Co₂Cu₂Al (I4/mmm); PBEsol; net magnetization: 0.26 Bohr magnetons per atom
UPtGa (P6̄2m); SOGGA; net magnetization: 0.66 Bohr magnetons per atom [measured: saturation moment per atom 0.4 μB (Fe2P type, polycrystal, 4.2 K, spontaneous moment)]
Mn₄NiPd₅Cu₂ (I4/mmm); PBEsol; net magnetization: 1.47 Bohr magnetons per atom
UFe₂Si₂ (I4/mmm); PBEsol; net magnetization: 0.06 Bohr magnetons per atom
Co3Ni3In2 (Fmmm); HSE06; net magnetization: 0.80 Bohr magnetons per atom
FePt3 (I4/mmm), (100) surface, 7.7 Å film; LDA; net magnetization: 1.01 Bohr magnetons per atom
TaGeSb, film, in (100) orientation,, around 7 Å in thickness, indices relative to the ordered structure's axes, outermost Ta exchanged for V; PBEsol; net magnetization: 0.27 Bohr magnetons per atom
ZrNbMn2 (P4/mmm); OFR2; net magnetization: 0.09 Bohr magnetons per atom
Ti4RhCo (P4/mmm); r2SCAN; net magnetization: 0.08 Bohr magnetons per atom
ScHfCoCu (F-43m); BEEF-vdW; net magnetization: 0.04 Bohr magnetons per atom
UCu₂Ge₂ (I4/mmm), (100) surface, 6.0 Å slab; BEEF-vdW; net magnetization: 0.62 Bohr magnetons per atom
FeCoPt (I4mm); LDA; net magnetization: 1.48 Bohr magnetons per atom
EuH₂ (Pnma); HSE06; net magnetization: 2.33 Bohr magnetons per atom
CeSF (P4/nmm), (100) surface, 13.6 Å slab; MS-PBEl; net magnetization: 0.33 Bohr magnetons per atom
Fe₄Pt₂Pd₂Ni (C2/m); r2SCAN; net magnetization: 1.64 Bohr magnetons per atom
MnGeO3 (C2/c), (001) surface, 10.3 Å film; PBEsol (remark: not the ground state); net magnetization: 1.00 Bohr magnetons per atom
Sr₂Ni₃ (P3̄m1), (101̄0) surface, 7.0 Å slab; r2SCAN; net magnetization: 0.34 Bohr magnetons per atom
MgMnSTe (Pmc2₁); r2SCAN; net magnetization: 1.25 Bohr magnetons per atom
HfFe₂Ge (Fm3̄m), (110) surface, 16.7 Å slab; TASK (remark: doubtful); net magnetization: 1.03 Bohr magnetons per atom
PdCrO₄ (Cmmm); HSE06; net magnetization: 0.33 Bohr magnetons per atom
V₄GaGe (P4/mmm), (101) surface, 11.7 Å slab; r2SCAN (remark: doubtful); net magnetization: 0.31 Bohr magnetons per atom
V₂IrTe₆ (C2/m), (010) surface, 7.9 Å slab; HSE06; net magnetization: 0.35 Bohr magnetons per atom
Mg₃La₂Co₂ (C2/m), (100) surface, 9.9 Å slab; PBEsol; net magnetization: 0.03 Bohr magnetons per atom
HfV (Pm3̄m); MN15-L; net magnetization: 1.51 Bohr magnetons per atom